We ran ωB97M-V/SMD//B3LYP-D4 on Si–N bond cleavage by aqueous H2F3⁻ in the silicon nitride cluster model Si(NH2)3-NH2 (3 additional explicit water molecules, 1 M etchant, associative mechanism) (remark: this method missed its lab check) and found that its electronic energy of the pre-reaction complex with respect to the separated reactants is -75.5 kJ/mol, its electronic energy of the first saddle point (Si–F bond formation) measured from the separated reactants is -56.9 kJ/mol, its relative electronic energy of the adduct intermediate (separated reactants set to zero) is -123.9 kJ/mol, its electronic energy of TS2 (Si-N bond cleavage and H transfer) relative to the separated reactants is -86.6 kJ/mol and its electronic energy ΔE of the product complex referenced to the free reactants is -180.0 kJ/mol. We ran ωB97M-V/SMD//B3LYP-D4 on Si–O bond cleavage in Si(OH)F2-OSiH3 (a cluster model of SiO2) by H2O2 in aqueous solution with the reagent's O–O bond left intact (3 additional explicit water molecules, 1 M etchant, associative mechanism) (remark: this method missed its lab check) and found that its electronic energy of the pre-reaction complex with respect to the separated reactants is -37.2 kJ/mol, its E_el(TS1) − E_el(separated reactants) for Si–O bond formation with H transfer is -13.7 kJ/mol, its electronic energy of INT1 (adduct) relative to the isolated reactants is -20.7 kJ/mol, its relative electronic energy of TS2 (H transfer, separated reactants as zero) is 4.4 kJ/mol, its electronic energy of the second intermediate (adduct) relative to the isolated reactants is -0.1 kJ/mol and its electronic energy of the third transition state (Si–O bond breaking) with respect to the separated reactants is 5.5 kJ/mol. When the aqueous cleavage of the In-O bond of In(OH)2(H2O)-OSi(OH)3 (a cluster model of a silicate of In) by water (hydrolysis in pure water, 3 additional explicit water molecules) is calculated with ωB97M-V/SMD//B3LYP-D4 (remark: this method missed its lab check; includes the metal's uptake of water; the metal may hold too few waters; forms with a further bridge, which can be much lower, were left out), the electronic energy of the pre-reaction complex with respect to the separated reactants is -91.5 kJ/mol, the transition-state electronic energy for In–O bond cleavage relative to separated reactants is -61.9 kJ/mol and the electronic energy ΔE of the product complex referenced to the free reactants is -74.5 kJ/mol. When the aqueous cleavage of the Ti-N bond of Ti(OH)3-NHTi(OH)3 (a cluster model of the oxidised surface of a nitride of Ti) by two HF (microsolvated by 3 additional H2O, c(preassociated etchant) = 1 mol/L, entering ligand first adds to the metal center) is calculated with ωB97M-V/SMD//B3LYP-D4 (remark: this method missed its lab check; includes the metal's uptake of water; the metal may hold too few waters; forms with a further bridge, which can be much lower, were left out), the electronic energy of the pre-reaction complex with respect to the separated reactants is -120.5 kJ/mol, the E_el(TS1) − E_el(separated reactants) for Ti–F bond formation with H transfer is -108.2 kJ/mol, the electronic energy of the 1st intermediate (target bond intact, non-water ligand added to the metal) minus the sum of the electronic energies of the isolated reactants is -159.4 kJ/mol, the relative electronic energy of TS2 (Ti–F bond forming, separated reactants = 0) is -148.7 kJ/mol, the electronic energy of the second intermediate (bond intact, new non-water ligand on the metal) relative to separated reactants is -187.1 kJ/mol and the electronic energy ΔE of the product complex referenced to the free reactants is -222.8 kJ/mol. We ran ωB97M-V/SMD//B3LYP-D4 on the wet chemical oxidation of the Si-Si bond of Si(SiH3)2(OH)-SiH3 (Si cluster model) with aqueous Br2 (one-step oxidation pathway at c_etchant = 1 M, model with 3 additional explicit H₂O) (remark: this method missed its lab check; a structure keeps a stray imaginary mode) and found that its electronic energy of the pre-reaction complex with respect to the separated reactants is -31.4 kJ/mol. When the aqueous oxidation of the Si-Si bond of Si(OH)3-SiH3 (a cluster model of silicon) by H2O2 with NH3 (3 further explicit waters, etchant at 1 mol/L, its parts already together, multistep oxidation) is calculated with ωB97M-V/SMD//B3LYP-D4 (remark: this method missed its lab check), the electronic energy of the pre-reaction complex with respect to the separated reactants is -51.8 kJ/mol, the electronic energy of the first saddle point (Si–O bond formation) measured from the separated reactants is -25.3 kJ/mol, the relative electronic energy of the adduct intermediate (separated reactants set to zero) is -48.5 kJ/mol, the electronic energy of the second transition state relative to the separated reactants (Si-O forms, Si-Si breaks, O-O breaks and H transfer) is -15.1 kJ/mol and the electronic energy ΔE of the product complex referenced to the free reactants is -602.3 kJ/mol. We ran ωB97M-V/SMD//B3LYP-D4 on the aqueous cleavage of the Ti-N bond of Ti(NH2)3-NHTi(NH2)3 (a cluster model of a nitrogen-rich nitride of Ti) by F⁻ (3 further explicit waters, etchant at 1 mol/L, a path on which the metal first binds the new group) (remark: this method missed its lab check; includes the metal's uptake of water; the metal may hold too few waters; forms with a further bridge, which can be much lower, were left out) and found that its electronic energy of the pre-reaction complex with respect to the separated reactants is -391.3 kJ/mol, its electronic energy of the first saddle point (Ti–F bond formation) measured from the separated reactants is -376.8 kJ/mol, its ΔE_elec (separated reactants → INT, bond intact, new metal-bound group other than H2O) is -417.4 kJ/mol and its electronic energy ΔE of the product complex referenced to the free reactants is -403.9 kJ/mol. When Si–Si bond cleavage in the silicon cluster model SiH(SiH3)2-SiH3 by HF2⁻ in the presence of NH4⁺ in aqueous solution (explicit solvation by 3 extra waters, 1 molar etchant in preassociated form, associative channel) is calculated with ωB97M-V/SMD//B3LYP-D4 (remark: this method missed its lab check), the electronic energy of the pre-reaction complex with respect to the separated reactants is -25.1 kJ/mol, the electronic energy of the first saddle point (Si–F bond formation) measured from the separated reactants is 32.2 kJ/mol, the relative electronic energy of the adduct intermediate (separated reactants set to zero) is 19.0 kJ/mol, the electronic energy of the second transition state relative to the separated reactants (Si-Si breaks and 2 H transfers) is 74.7 kJ/mol and the electronic energy ΔE of the product complex referenced to the free reactants is -99.1 kJ/mol. We ran ωB97M-V/SMD//B3LYP-D4 on the aqueous InCl2(H2O)-NH2 + HF reaction (In–N cleavage, InN cluster model) (pathway with the entering group first bound to the metal, at 1 M etchant with 3 more explicit waters) (remark: this method missed its lab check; includes the metal's uptake of water; the metal may hold too few waters) and found that its electronic energy of the pre-reaction complex with respect to the separated reactants is -104.1 kJ/mol, its electronic energy of the first saddle point (In–F bond formation) measured from the separated reactants is -68.3 kJ/mol, its ΔE_elec (separated reactants → INT, bond intact, new metal-bound group other than H2O) is -110.5 kJ/mol, its relative electronic energy of TS2 (In-N scission, separated reactants as zero) is -47.0 kJ/mol and its electronic energy ΔE of the product complex referenced to the free reactants is -79.2 kJ/mol. When Si–N bond cleavage by aqueous OH⁻ in the silicon nitride cluster model Si(NH2)F2-N(SiH3)2 (3 additional explicit water molecules, 1 M etchant, associative mechanism) is calculated with ωB97M-V/SMD//B3LYP-D4 (remark: this method missed its lab check), the electronic energy of the pre-reaction complex with respect to the separated reactants is -31.0 kJ/mol, the E_el(TS1) − E_el(separated reactants) for Si–O bond formation with H transfer is -28.7 kJ/mol, the electronic energy of INT1 (adduct) relative to the isolated reactants is -138.4 kJ/mol, the ΔE(TS2, 2 H transfers) relative to separated reactants is -85.8 kJ/mol, the electronic energy of the second intermediate (adduct) relative to the isolated reactants is -95.3 kJ/mol and the electronic energy of the third transition state relative to the separated reactants (Si-O forms and H transfer) is -71.4 kJ/mol. When the aqueous oxidation of the Si-Si bond of SiH2(OH)-Si(SiH3)3 (a cluster model of silicon) by peracetic acid (3 further explicit waters, etchant at 1 mol/L, multistep oxidation) is calculated with ωB97M-V/SMD//B3LYP-D4 (remark: this method missed its lab check), the electronic energy of the pre-reaction complex with respect to the separated reactants is -43.5 kJ/mol, the E_el(TS1) − E_el(separated reactants) for Si–O bond formation with H transfer is 6.8 kJ/mol, the relative electronic energy of the adduct intermediate (separated reactants set to zero) is -5.6 kJ/mol, the electronic energy of the second transition state relative to the separated reactants (Si-O forms, Si-Si breaks and O-O breaks) is 7.5 kJ/mol and the electronic energy ΔE of the product complex referenced to the free reactants is -556.5 kJ/mol. We ran ωB97M-V/SMD//B3LYP-D4 on the attack of HF(aq) that breaks the Si–N bond of Si(NH2)2(OH)-N(SiH3)2 (a cluster representing silicon nitride) (3 additional explicit water molecules, 1 M etchant, associative mechanism) (remark: this method missed its lab check) and found that its electronic energy of the pre-reaction complex with respect to the separated reactants is -63.1 kJ/mol, its electronic energy of the first saddle point (Si–F bond formation) measured from the separated reactants is -46.6 kJ/mol, its electronic energy of INT1 (adduct) relative to the isolated reactants is -103.1 kJ/mol, its relative electronic energy of TS2 (H transfer, separated reactants as zero) is -54.8 kJ/mol, its electronic energy of the second intermediate (adduct) relative to the isolated reactants is -64.0 kJ/mol and its electronic energy of the third transition state relative to the separated reactants (Si-O forms and H transfer) is -59.8 kJ/mol. We ran ωB97M-V/SMD//B3LYP-D4 on the breaking of the Si-Ge bond in a cluster model of SiGe, Si(GeH3)F2-GeH3, on reaction with HF2⁻ in the aqueous phase (3 additional explicit water molecules, 1 M etchant, associative mechanism) (remark: this method missed its lab check) and found that its electronic energy of the pre-reaction complex with respect to the separated reactants is -40.4 kJ/mol, its electronic energy of the first saddle point (Si–F bond formation) measured from the separated reactants is -44.2 kJ/mol, its electronic energy of INT1 (adduct) relative to the isolated reactants is -65.2 kJ/mol, its electronic energy of the second transition state relative to the separated reactants (Si-F forms and H transfer) is -34.1 kJ/mol, its electronic energy of the second intermediate (adduct) relative to the isolated reactants is -59.2 kJ/mol and its electronic energy of the third transition state (Si–Ge bond breaking) with respect to the separated reactants is -38.1 kJ/mol. We ran ωB97M-V/SMD//B3LYP-D4 on the cleavage of the Si–H bond in SiHF2-H by aqueous HF (3 additional explicit water molecules, 1 M etchant, associative mechanism) (remark: this method missed its lab check) and found that its electronic energy of the pre-reaction complex with respect to the separated reactants is -18.8 kJ/mol, its electronic energy of the first transition state (Si–F bond formation with 2 hydrogen transfers) with respect to the isolated reactants is -18.2 kJ/mol, its relative electronic energy of the adduct intermediate (separated reactants set to zero) is -43.5 kJ/mol, its TS2 electronic energy referenced to the free reactants (Si-H bond-breaking and H-transfer step) is 13.9 kJ/mol and its electronic energy ΔE of the product complex referenced to the free reactants is -111.6 kJ/mol. We ran ωB97M-V/SMD//B3LYP-D4 on the aqueous cleavage of the Si-N bond of Si(OSiH3)3-NHSiH3 (a cluster model of silicon oxynitride) by water (helped by H3PO4) (3 further explicit waters, etchant at 1 mol/L, associative path) (remark: this method missed its lab check) and found that its electronic energy of the pre-reaction complex with respect to the separated reactants is -36.9 kJ/mol, its electronic energy of the first saddle point (Si–O bond formation) measured from the separated reactants is -16.9 kJ/mol, its electronic energy of INT1 (adduct) relative to the isolated reactants is -32.7 kJ/mol, its relative electronic energy of TS2 (H transfer, separated reactants as zero) is -20.7 kJ/mol, its electronic energy of the second intermediate (adduct) relative to the isolated reactants is -56.9 kJ/mol and its electronic energy of the third transition state (Si–N bond breaking) with respect to the separated reactants is -44.0 kJ/mol. We ran ωB97M-V/SMD//B3LYP-D4 on the breaking of the silicon–silicon bond in Si(SiH3)2(OH)-SiH3 (a molecular model of silicon) by the F⁻ anion with the NH4⁺ cation in water (explicit solvation by 3 extra waters, 1 molar etchant in preassociated form, associative channel) (remark: this method missed its lab check) and found that its electronic energy of the pre-reaction complex with respect to the separated reactants is -43.7 kJ/mol, its electronic energy of the first saddle point (Si–F bond formation) measured from the separated reactants is -17.4 kJ/mol, its electronic energy of INT1 (adduct) relative to the isolated reactants is -30.2 kJ/mol, its electronic energy of TS2 (Si–Si bond cleavage) relative to separated reactants is 3.8 kJ/mol, its electronic energy of the bond-cleaved second intermediate (new substituent at the center) measured from the reactants at infinite separation is 7.7 kJ/mol and its ΔE_el of the H-transfer transition state TS3 vs. separated reactants is 17.1 kJ/mol. When Si-Si bond cleavage in Si(OH)3-SiH3 (a cluster model of silicon) by HF2⁻ in aqueous solution (1 further explicit water, etchant at 1 mol/L, associative path) is calculated with ωB97M-V/SMD//B3LYP-D4 (remark: this method missed its lab check; with so few waters the separated reactants lie too high, so the etchant seems too reactive), the electronic energy of the pre-reaction complex with respect to the separated reactants is -48.1 kJ/mol, the electronic energy of the first saddle point (Si–F bond formation) measured from the separated reactants is -21.7 kJ/mol, the relative electronic energy of the adduct intermediate (separated reactants set to zero) is -43.8 kJ/mol, the electronic energy of the second transition state relative to the separated reactants (Si-Si breaks and 3 H transfers) is -1.8 kJ/mol and the electronic energy ΔE of the product complex referenced to the free reactants is -163.2 kJ/mol. When the aqueous cleavage of the Si-O bond of Si(OSiH3)3-OH (a cluster model of SiO2) by H3PO4 (3 further explicit waters, etchant at 1 mol/L, associative path) is calculated with ωB97M-V/SMD//B3LYP-D4 (remark: this method missed its lab check), the electronic energy of the pre-reaction complex with respect to the separated reactants is -50.1 kJ/mol, the electronic energy of the first saddle point (Si–O bond formation) measured from the separated reactants is -25.6 kJ/mol, the electronic energy of INT1 (adduct) relative to the isolated reactants is -29.3 kJ/mol, the relative electronic energy of TS2 (H transfer, separated reactants as zero) is -8.4 kJ/mol, the electronic energy of the second intermediate (adduct) relative to the isolated reactants is -24.9 kJ/mol and the electronic energy of the third transition state (Si–O bond breaking) with respect to the separated reactants is -20.5 kJ/mol. When the aqueous cleavage of the Si-O bond of Si(OSiH3)(OH)2-OSiH3 (a cluster model of SiO2) by OH⁻ (3 further explicit waters, etchant at 1 mol/L, associative path) is calculated with ωB97M-V/SMD//B3LYP-D4 (remark: this method missed its lab check), the electronic energy of the pre-reaction complex with respect to the separated reactants is -94.4 kJ/mol, the E_el(TS1) − E_el(separated reactants) for Si–O bond formation with H transfer is -45.5 kJ/mol, the relative electronic energy of the adduct intermediate (separated reactants set to zero) is -93.2 kJ/mol, the relative electronic energy of TS2 (Si-O scission, separated reactants as zero) is -60.8 kJ/mol and the electronic energy ΔE of the product complex referenced to the free reactants is -90.3 kJ/mol. We ran ωB97M-V/SMD//B3LYP-D4 on Si–O bond scission in SiF3-OSi(OH)3, a molecular model of SiO2, via acidic hydrolysis with H3O⁺ in water (3 additional explicit water molecules, 1 M etchant, associative mechanism) (remark: this method missed its lab check; probably too high, as the hydronium must stay beside the bond) and found that its electronic energy of the pre-reaction complex with respect to the separated reactants is -38.2 kJ/mol, its electronic energy of the first saddle point (Si–O bond formation) measured from the separated reactants is -29.3 kJ/mol, its electronic energy of INT1 (adduct) relative to the isolated reactants is -36.5 kJ/mol, its ΔE(TS2, 2 H transfers) relative to separated reactants is -12.0 kJ/mol, its electronic energy of the second intermediate (adduct) relative to the isolated reactants is -32.8 kJ/mol and its ΔE_el of the H-transfer transition state TS3 vs. separated reactants is -6.9 kJ/mol. We ran ωB97M-V/SMD//B3LYP-D4 on the aqueous cleavage of the Si-H bond of Si(OSiH3)3-H (a cluster model of silicon's native oxide) by water (helped by F⁻) (3 additional explicit water molecules, 1 M etchant, associative mechanism) (remark: this method missed its lab check) and found that its electronic energy of the pre-reaction complex with respect to the separated reactants is -28.8 kJ/mol, its E_el(TS1) − E_el(separated reactants) for Si–O bond formation with H transfer is 7.3 kJ/mol, its relative electronic energy of the adduct intermediate (separated reactants set to zero) is -12.0 kJ/mol, its TS2 electronic energy referenced to the free reactants (Si-H bond-breaking and H-transfer step) is 23.1 kJ/mol and its electronic energy ΔE of the product complex referenced to the free reactants is -108.6 kJ/mol. We ran ωB97M-V/SMD//B3LYP-D4 on the aqueous cleavage of the Si-H bond of Si(SiH3)3-H (a cluster model of silicon) by HF with acetic acid (3 further explicit waters, etchant at 1 mol/L, its parts already together, direct path with no adduct) (remark: this method missed its lab check) and found that its electronic energy of the pre-reaction complex with respect to the separated reactants is -29.8 kJ/mol, its electronic energy of the transition state relative to the separated reactants (Si-F forms, Si-H breaks and 5 H transfers) is 42.6 kJ/mol and its electronic energy ΔE of the product complex referenced to the free reactants is -60.6 kJ/mol. We ran ωB97M-V/SMD//B3LYP-D4 on Si–N bond cleavage by aqueous H2F3⁻ in the silicon nitride cluster model Si(NH2)3-N(SiH3)2 (3 additional explicit water molecules, 1 M etchant, associative mechanism) (remark: this method missed its lab check) and found that its electronic energy of the pre-reaction complex with respect to the separated reactants is -67.4 kJ/mol, its electronic energy of the first saddle point (Si–F bond formation) measured from the separated reactants is -57.9 kJ/mol, its electronic energy of INT1 (adduct) relative to the isolated reactants is -108.8 kJ/mol, its relative electronic energy of TS2 (H transfer, separated reactants as zero) is -85.2 kJ/mol, its electronic energy of the second intermediate (adduct) relative to the isolated reactants is -88.0 kJ/mol and its electronic energy of the third transition state (Si–N bond breaking) with respect to the separated reactants is -63.8 kJ/mol. We ran ωB97M-V/SMD//B3LYP-D4 on the aqueous cleavage of the Zn-O bond of Zn(OH)(H2O)2-OZn(OH)(H2O)2 (a cluster model of an oxide of In, Ga, Zn or Sn, such as IGZO or ITO) by HF2⁻ with NH4⁺ (3 further explicit waters, etchant at 1 mol/L, its parts already together, a path on which the metal first binds the new group) (remark: this method missed its lab check; includes the metal's uptake of water; the metal may hold too few waters; forms with a further bridge, which can be much lower, were left out) and found that its electronic energy of the pre-reaction complex with respect to the separated reactants is -117.6 kJ/mol, its electronic energy of the first saddle point (Zn–F bond formation) measured from the separated reactants is -105.5 kJ/mol, its ΔE_elec (separated reactants → INT, bond intact, new metal-bound group other than H2O) is -124.0 kJ/mol, its relative electronic energy of TS2 (Zn-O scission, separated reactants as zero) is -80.9 kJ/mol and its electronic energy ΔE of the product complex referenced to the free reactants is -106.2 kJ/mol.